First-principles data

rev-vdW-DF2 predicts that Mn in place of one Mo atom 5.2 Å below the Mo(111) surface has a z(Mn) − z(top atoms of clean surface) of -5.26 angstrom, a deviation of the manganese atom from the regular lattice position of 0.06 angstrom, a nearest Mn–Mo separation of 2.58 angstrom, a net Bader charge of Mn of -0.03 e, a change in the total magnetic moment of the slab of 1.1 μB and a maximum atomic displacement d_max in the host of 0.07 angstrom.